Calculated properties

[r2SCAN+rVV10] clean Si(001)-2×1 at an in-plane strain of −1.5%, neutral Ga atom on Si's site, surface supercell of 2.29 nm²: mean length of the Ga atom's bonds to the host (in the top atomic layer) = 2.37 Å, mean length of the Ga atom's bonds to the host (in the second atomic layer) = 2.40 Å, mean length of the Ga atom's bonds to the host (in the third atomic layer (between the dimer rows)) = 2.38 Å, mean length of the Ga atom's bonds to the host (in the third atomic layer (under a dimer row)) = 2.54 Å, mean length of the Ga atom's bonds to the host (in the sixth atomic layer) = 2.37 Å, mean length of the Ga atom's bonds to the host (in the ninth atomic layer) = 2.37 Å
[r2SCAN+rVV10] clean AlN(11-20), reaction Ga (adatom) + Al (top layer) → Ga (top layer) + Al (adatom) (incorporation of an adatom), 1.07 nm² cell (remark: includes a rearrangement of the surface): mean length of the Ga atom's bonds to the host (as an adatom) = 2.68 Å, mean length of the Ga atom's bonds to the host (in the top layer) = 2.12 Å